Simulation summary

TaO(AsO4) (P4/n, #85), holes | r²SCAN with spin–orbit coupling | Seebeck coefficient α for a doping density of 1e+18/cm³ at 600 K 850 uV/K | Seebeck coefficient α for a doping density of 1e+19/cm³ at 600 K 652 uV/K | Seebeck coefficient α for a doping density of 1e+20/cm³ at 600 K 454 uV/K | Seebeck coefficient α for a doping density of 1e+21/cm³ at 600 K 256 uV/K
K2GeAs2 (Ibam), electrons | r²SCAN with spin–orbit coupling (remark: The undoped crystal's own electrons and holes change the coefficient by 10 μV/K or more up to 10¹⁸ per cm³ at 900 K, and the second set's often at heavier doping and lower temperature too. Those values hang on the gap, and on giving electrons and holes the same relaxation time. r2SCAN usually makes a gap too narrow. HSE06 gives these bands a gap of 1.58 eV) | Seebeck coefficient α for a doping density of 1e+18/cm³ at 600 K -699 uV/K | Seebeck coefficient α for a doping density of 1e+19/cm³ at 600 K -501 uV/K | Seebeck coefficient α for a doping density of 1e+20/cm³ at 600 K -307 uV/K | Seebeck coefficient α for a doping density of 1e+21/cm³ at 600 K -136 uV/K
BiTe2 (C2/m, #12), holes | r²SCAN with spin–orbit coupling (remark: The undoped crystal's own electrons and holes change the coefficient by 10 μV/K or more up to 10¹⁹ per cm³ at 300 K, up to 10¹⁹ at 600 K and up to 10²⁰ at 900 K, and the second set's often at heavier doping and lower temperature too. Those values hang on the gap, and on giving electrons and holes the same relaxation time. r2SCAN usually makes a gap too narrow. HSE06 gives these bands a gap of 0.15 eV) | Seebeck coefficient α for a doping density of 1e+18/cm³ at 600 K 4 uV/K | Seebeck coefficient α for a doping density of 1e+19/cm³ at 600 K 101 uV/K | Seebeck coefficient α for a doping density of 1e+20/cm³ at 600 K 172 uV/K | Seebeck coefficient α for a doping density of 1e+21/cm³ at 600 K 71 uV/K
La5AgS8 (I-4, #82), holes | HSE06 with spin–orbit coupling | Seebeck coefficient α for a doping density of 1e+18/cm³ at 600 K 680 uV/K | Seebeck coefficient α for a doping density of 1e+19/cm³ at 600 K 482 uV/K | Seebeck coefficient α for a doping density of 1e+20/cm³ at 600 K 284 uV/K | Seebeck coefficient α for a doping density of 1e+21/cm³ at 600 K 90 uV/K
Ba2Sn3O8 (C2/m, #12), electrons | HSE06 with spin–orbit coupling | Seebeck coefficient α for a doping density of 1e+18/cm³ at 600 K -459 uV/K | Seebeck coefficient α for a doping density of 1e+19/cm³ at 600 K -265 uV/K | Seebeck coefficient α for a doping density of 1e+20/cm³ at 600 K -101 uV/K
monocalcium gallate (CaGa2O4) (Ama2, #40), holes | HSE06 with spin–orbit coupling | Seebeck coefficient α for a doping density of 1e+18/cm³ at 600 K 646 uV/K | Seebeck coefficient α for a doping density of 1e+19/cm³ at 600 K 448 uV/K | Seebeck coefficient α for a doping density of 1e+20/cm³ at 600 K 255 uV/K | Seebeck coefficient α for a doping density of 1e+21/cm³ at 600 K 97 uV/K
AgTeSe3 (C2/m), holes | HSE06 with spin–orbit coupling | Seebeck coefficient α for a doping density of 1e+18/cm³ at 600 K -93 uV/K | Seebeck coefficient α for a doping density of 1e+19/cm³ at 600 K 50 uV/K | Seebeck coefficient α for a doping density of 1e+20/cm³ at 600 K 202 uV/K | Seebeck coefficient α for a doping density of 1e+21/cm³ at 600 K 40 uV/K
SrTi2O5 (Cmcm, #63), electrons | r²SCAN with spin–orbit coupling | Seebeck coefficient α for a doping density of 1e+18/cm³ at 600 K -734 uV/K | Seebeck coefficient α for a doping density of 1e+19/cm³ at 600 K -536 uV/K | Seebeck coefficient α for a doping density of 1e+20/cm³ at 600 K -339 uV/K | Seebeck coefficient α for a doping density of 1e+21/cm³ at 600 K -152 uV/K
AgCd2AlSe4 (I-42m, #121), electrons | HSE06 with spin–orbit coupling | Seebeck coefficient α for a doping density of 1e+18/cm³ at 600 K -338 uV/K | Seebeck coefficient α for a doping density of 1e+19/cm³ at 600 K -157 uV/K | Seebeck coefficient α for a doping density of 1e+20/cm³ at 600 K -48 uV/K
BaYZn3GaO7 (P63mc, #186), electrons | r²SCAN with spin–orbit coupling | Seebeck coefficient α for a doping density of 1e+18/cm³ at 600 K -443 uV/K | Seebeck coefficient α for a doping density of 1e+19/cm³ at 600 K -250 uV/K | Seebeck coefficient α for a doping density of 1e+20/cm³ at 600 K -91 uV/K
Ba2AlSbO6 (Fm-3m, #225), electrons | r²SCAN with spin–orbit coupling | Seebeck coefficient α for a doping density of 1e+18/cm³ at 600 K -421 uV/K | Seebeck coefficient α for a doping density of 1e+19/cm³ at 600 K -229 uV/K | Seebeck coefficient α for a doping density of 1e+20/cm³ at 600 K -79 uV/K
ordered Ba0.5Ca0.5SO4 (P-3m1, #164), electrons | HSE06 with spin–orbit coupling | Seebeck coefficient α for a doping density of 1e+18/cm³ at 600 K -527 uV/K | Seebeck coefficient α for a doping density of 1e+19/cm³ at 600 K -330 uV/K | Seebeck coefficient α for a doping density of 1e+20/cm³ at 600 K -149 uV/K